Simulation summary

Zr0.75V0.25O2 in P21/c, random alloy; r2SCAN meta-GGA; mixing energy 32.7 meV/atom; enthalpic interaction parameter 0.523 eV per shared site; net spin magnetic moment per atom 0.08 μ_B/atom; mass per unit volume 5.55 g/cm3; volume expansion relative to Vegard's rule 1.6 %